Compound	Symmetry	System	Theory	Remark	Result
HfZrO4	I41/a	-	PBE	doubtful: it includes the strain energy of another functional's geometry	energy relative to the P4̄m2 phase 0.05 meV atom⁻¹
GaTaP	P6̄2m	uniaxial [0001] strain of +0.5%	PBEsol	-	calculated bandgap 0.00 eV
InCuAg₂	P3m1	-	PBEsol	-	volume 17.2 Å³/atom
LaAlO3	P3m1	-	PBE+D3(BJ)	-	wavenumber of the lowest-lying optical phonon at the Brillouin zone centre (negative if imaginary) 109.8 cm⁻¹
NiRb₂P₂	Cmcm	-	PBE	-	net spin moment 0.00 μB/atom
TlBPAs	R3m	ε_biax = -2% in the (112̄0) plane	PET-OMAD-S (machine-learned potential)	-	strain-induced change in total energy 7.264 meV atom⁻¹; mean in-plane stress (negative in compression) -2.934 GPa
Sn₄Si₄C₅Ge₃	P3m1	-	rev-vdW-DF2	-	E_f 0.48 eV atom⁻¹
MoTaS₃Te	P3m1	-	r2SCAN+rVV10	-	volume 20.5 Å³/atom
LuIn3O6	Cm	-	WC	-	calculated lowest direct bandgap 1.367 eV
MoZrSi	P6̄2m	-	AM05	-	near-Fermi-level density of states (DOS, window half-width ≈ 0.2 eV) 1.054 states/eV per atom
CrTaTe4	P2/m	-	LAK	-	net spin moment 0.46 μB/atom
MoWO6	Amm2	-0.8% biaxial strain in the (001) plane	r²SCAN	doubtful	hole effective mass (harmonic mean over directions) 1.536 m_e